{"formula": "Na₂AgI₄", "sg": "Cm, monoclinic", "xc": "r2SCAN", "magnetization M [Bohr magnetons per atom]": 0.00}
{"formula": "KFePdF₆", "sg": "P4₂/mmc, tetragonal", "xc": "r2SCAN+U", "magnetization M [Bohr magnetons per atom]": 0.00}
{"formula": "K₂NaBP₂", "sg": "C2/m, monoclinic", "xc": "r2SCAN", "magnetization M [Bohr magnetons per atom]": 0.00}
{"formula": "manganese aluminum oxide", "sg": "Imma, orthorhombic", "xc": "r2SCAN+U+rVV10", "magnetization M [Bohr magnetons per atom]": 0.00}
{"formula": "Eu₄As₂O", "sg": "I4/mmm, tetragonal", "xc": "r2SCAN+rVV10", "magnetization M [Bohr magnetons per atom]": 4.00}
{"formula": "HgCdPCl₂", "sg": "C2/m, monoclinic", "xc": "r2SCAN", "magnetization M [Bohr magnetons per atom]": 0.00}
{"formula": "K₂BaO₂", "sg": "P3̄m1, trigonal", "xc": "r2SCAN", "magnetization M [Bohr magnetons per atom]": 0.00}
{"formula": "NdRhPdP₂", "sg": "P4/nmm, tetragonal", "xc": "r2SCAN", "remark": "4f moments left out", "magnetization M [Bohr magnetons per atom]": 0.00}
{"formula": "AgAuBr₂Cl₂", "sg": "C2/c, monoclinic", "xc": "vdW-DF3-opt2", "magnetization M [Bohr magnetons per atom]": 0.00}
{"formula": "TiRhBe4", "sg": "Cmmm", "xc": "r2SCAN", "magnetization M [Bohr magnetons per atom]": 0.00}
{"formula": "Cs2Fe(SO4)2", "sg": "C2/m", "xc": "r2SCAN", "magnetization M [Bohr magnetons per atom]": 0.00}
{"formula": "Li₃BF₂", "sg": "P6̄m2, hexagonal", "xc": "r2SCAN+rVV10", "magnetization M [Bohr magnetons per atom]": 0.00}